PW91 predicts that a sheet of Zr3Cl4F2 (+0.75% uniaxial strain in its plane, at right angles to a shortest lattice vector) has a calculated smallest direct gap of 1.273 eV.

PBE0@PBE gives hexagonal InGaO₃ (P6₃/mmc) (-1.5% strain applied along the [0001] axis) a calculated smallest direct gap of 4.150 eV. When unstrained InGaO3 (β-Ga2O3 type, C2/m) is measured, the band gap is 3.3 eV (approximate).

MS2 predicts that ordered Ba₀.₅Ca₀.₅ZrO₃ (I4̄2m) has a calculated smallest direct gap of 4.037 eV.

LDA gives SnZrSe₄ (I4̄) (biaxially strained by +3% in the (001) plane) a calculated smallest direct gap of 1.080 eV.

PBE0@PBE predicts that ordered AlP₀.₅As₀.₅ (F4̄3m) has a calculated smallest direct gap of 2.743 eV.

PBEsol+D3(BJ) gives ordered Cd₀.₅Zn₀.₅Te (Cm) a calculated smallest direct gap of 0.758 eV.

RPBE predicts that ordered Cd₀.₂₅Zn₀.₇₅Te (Cm) (at 12 gigapascals) has a calculated smallest direct gap of 1.170 eV.

HSE gives SnSb₂O₆ (R3) a calculated smallest direct gap of 3.159 eV.